First-principles data

## (101) surface of α-cristobalite SiO<sub>2</sub> with 4.9 Q³ silanols/nm², band of the Si-O stretch of O bonded to Hf and Si (mixed with the Hf-O stretch of O bonded to Hf and Si; one mode per cell) at the reacting site before the step O-HfBr3* + NH3 → O-HfBr2(NH2)* + HBr (earlier: HfBr4 binds at O-H and loses Br as HBr), computational cell 1.6 nm² in area
HSE06-D3(BJ) results
remark: not checked against measurements
infrared intensity I<sub>⊥</sub> (per cell, field perpendicular to the surface plane): 400 km/mol